DFT results

2-atom Zn cluster on hydroxylated monoclinic HfO₂(-111), with 2.3 terminal OH and 2.3 bridging OH per nm², most stable structure located, not reacted with the substrate / rev-vdW-DF2 (remark: the same calculation in r2SCAN+rVV10 missed its lab check; a cluster changed between flat and heaped in this method; the heaped form may be barely stable, or a saddle) / per-atom dissociation energy of the supported cluster into isolated adatoms: 0.00 eV / dissociation energy for loss of one atom as an isolated adatom: 0.01 eV / E/atom above the bulk metal: 0.81 eV / Eb/n relative to isolated gas-phase atoms (positive = bound): 0.29 eV
2-atom Mg nanocluster on the Si(100)-(2×1) surface whose dimer atoms are each terminated by one H, most stable structure located, not reacted with the substrate / rev-vdW-DF2 (remark: the same calculation in r2SCAN+rVV10 missed its lab check; the intact adatom is only metastable) / per-atom dissociation energy of the supported cluster into isolated adatoms: 0.10 eV / dissociation energy for loss of one atom as an isolated adatom: 0.21 eV
2-atom Nb nucleus on a Rh(111) substrate, most stable structure located, not reacted with the substrate / r2SCAN+rVV10 (remark: this method missed its lab check; the slab's magnetism may be an artefact) / per-atom dissociation energy of the supported cluster into isolated adatoms: -0.20 eV / dissociation energy for loss of one atom as an isolated adatom: -0.40 eV / E/atom above the bulk metal: 0.14 eV / Eb/n relative to isolated gas-phase atoms (positive = bound): 6.62 eV
supported Nb_4 cluster on bare TiC(100), most stable structure located, not reacted with the substrate / RPBE (remark: the same calculation in r2SCAN+rVV10 missed its lab check; a cluster reacted with the surface in this method; the heaped form may be barely stable, or a saddle) / per-atom dissociation energy of the supported cluster into isolated adatoms: 0.96 eV / E/atom above the bulk metal: 1.15 eV / Eb/n relative to isolated gas-phase atoms (positive = bound): 5.23 eV / E_frag (2 + 2 atoms, fragments adsorbed): 2.09 eV
4-atom zinc cluster supported on monolayer HfS₂ in the 1T phase, most stable structure located, not reacted with the substrate / rev-vdW-DF2 (remark: the same calculation in r2SCAN+rVV10 missed its lab check) / per-atom dissociation energy of the supported cluster into isolated adatoms: 0.32 eV / dissociation energy for loss of one atom as an isolated adatom: 0.47 eV / E/atom above the bulk metal: 0.62 eV / Eb/n relative to isolated gas-phase atoms (positive = bound): 0.48 eV / E_frag (2 + 2 atoms, fragments adsorbed): 1.01 eV
Zn cluster of 5 atoms on the hydroxylated α-Al₂O₃(0001) surface, with 15.3 bridging OH per nm², most stable structure located, not reacted with the substrate / rev-vdW-DF2 (remark: the same calculation in r2SCAN+rVV10 missed its lab check) / per-atom dissociation energy of the supported cluster into isolated adatoms: 0.15 eV / dissociation energy for loss of one atom as an isolated adatom: 0.17 eV / E/atom above the bulk metal: 0.78 eV / Eb/n relative to isolated gas-phase atoms (positive = bound): 0.32 eV
5-atom manganese cluster supported on the bare (10-10) surface of wurtzite ZnO, most stable structure located, not reacted with the substrate / r2SCAN+rVV10 (remark: this method missed its lab check; the intact adatom is only metastable; the flat form isn't level) / per-atom dissociation energy of the supported cluster into isolated adatoms: 0.23 eV
Ta_6 cluster on the bare CoSi₂(111) surface, Si-Co-Si trilayer termination, most stable structure located, not reacted with the substrate / r2SCAN+rVV10 (remark: this method missed its lab check; a much lower form may have been missed; a larger cell may hold a lower, longer shape; the program warned about an electronic state; the heaped form may be barely stable, or a saddle) / per-atom dissociation energy of the supported cluster into isolated adatoms: -0.91 eV / dissociation energy for loss of one atom as an isolated adatom: -0.51 eV / E/atom above the bulk metal: 0.56 eV / Eb/n relative to isolated gas-phase atoms (positive = bound): 7.75 eV
supported Ag_3 cluster on W(110) with a half-monolayer (2×1) adlayer of O in 3-fold hollows, most stable structure located, not reacted with the substrate / RPBE (remark: the same calculation in r2SCAN+rVV10 missed its lab check) / per-atom dissociation energy of the supported cluster into isolated adatoms: 0.09 eV / dissociation energy for loss of one atom as an isolated adatom: 0.13 eV / E/atom above the bulk metal: 0.31 eV / Eb/n relative to isolated gas-phase atoms (positive = bound): 1.71 eV
Re_5 cluster on the bare WC(0001) surface with W as the outermost layer, most stable structure located, not reacted with the substrate / RPBE (remark: the same calculation in r2SCAN+rVV10 missed its lab check) / per-atom dissociation energy of the supported cluster into isolated adatoms: 0.34 eV / dissociation energy for loss of one atom as an isolated adatom: 0.54 eV / E/atom above the bulk metal: 1.09 eV / Eb/n relative to isolated gas-phase atoms (positive = bound): 5.95 eV / E_frag (3 + 2 atoms, fragments adsorbed): 1.53 eV
3-atom In nucleus on an Ir(111) substrate, most stable structure located, not reacted with the substrate / r2SCAN+rVV10 (remark: this method missed its lab check) / per-atom dissociation energy of the supported cluster into isolated adatoms: 0.07 eV / dissociation energy for loss of one atom as an isolated adatom: 0.15 eV / Eb/n relative to isolated gas-phase atoms (positive = bound): 3.73 eV
supported Co_4 cluster on bare AlN(10-10), most stable structure located, not reacted with the substrate / r2SCAN+rVV10 (remark: this method missed its lab check) / per-atom dissociation energy of the supported cluster into isolated adatoms: 0.70 eV / dissociation energy for loss of one atom as an isolated adatom: 0.91 eV / Eb/n relative to isolated gas-phase atoms (positive = bound): 3.42 eV / E_frag (2 + 2 atoms, fragments adsorbed): 0.76 eV